DFT results

## Sc3AlN4 (C2/m, #12), (001)-plane biaxial strain: -0.75%
r2SCAN meta-GGA results
volume: 11 Å^3/atom

## Ca2Pd3Ag (R-3m, #166)
rMS-RPBEl results
volume: 20 Å^3/atom

## CsNaHgF6 (P312)
DFT (PBEsol) results
volume: 21 Å^3/atom

## ZrCr2Mn (F-43m, #216)
BEEF-vdW results
volume: 14 Å^3/atom

## In2Al2PAs3 (P-4m2), -1% biaxial strain in the (110) plane
PET-MAD-S 1.6+D3(BJ) (machine-learned potential) results
volume: 24 Å^3/atom

## InGa3P4 (P3m1, #156), (10-10)-plane biaxial strain: -1.2%
DFT (PBEsol) results
volume: 21 Å^3/atom

## Hf2PdSi2 (Immm, #71)
DFT (PBEsol) results
volume: 16 Å^3/atom

## Y6Pt3Al2Ga (C2, #5)
HSE03 results
volume: 23 Å^3/atom

## Si4C3Ge (P-43m), at 1.5 GPa
PET-OMAD-S (machine-learned potential) results
volume: 13 Å^3/atom

## NaZnIrH6 (F-43m, #216)
r2SCAN meta-GGA results
volume: 8 Å^3/atom

## Rb3K3TeS2Se3 (R3, #146)
DFT (PBEsol) results
volume: 36 Å^3/atom

## PdAl2 (Fm-3m)
r2SCAN meta-GGA results
volume: 17 Å^3/atom